[r²SCAN] NbRhZn (space group I4mm): crystal density = 9.604 g cm⁻³, avg. NN distance r_NN = 2.656 Å, lattice parameter a = 3.155 Å, c lattice constant = 9.071 Å, Zn-site bond length averaged over the 10 nearest neighbours = 2.765 Å
[PBEsol] ZnNbF₆ (space group P312) (remark: doubtful: a missing or small moment may come from starting with too little spin, or none): mean density of states in a window of roughly ±0.2 eV centred on E_F = 1.523 states/eV per atom
[LAK] Sc3S2 (space group R-3m), -1.2% uniaxial strain along [0001]: mean density of states in a window of roughly ±0.2 eV centred on E_F = 0.774 states/eV per atom
[optB88-vdW] Ag₂GaBTe₂Se₂ (space group C2): computed band gap = 0.77 eV